With r²SCAN+rVV10, we obtain for the reaction O-AlEt(OH)* + H2O → O-Al(OH)2* + C2H6 (co-reactant's ligand exchange; following O-H* + AlEt3 → O-AlEt2* + C2H6 and then O-AlEt2* + H2O → O-AlEt(OH)* + C2H6; the grafted Al is bonded to one O and one OH of the surface) on α-cristobalite SiO2(101) with 4.9 single silanols per nm² (1.63 nm² cell) (remark: charges from the smooth valence density) a Bader charge of the reacting Al atom at the transition state of 2.46 e and a Bader charge of the reacting C atom at the transition state of -0.65 e.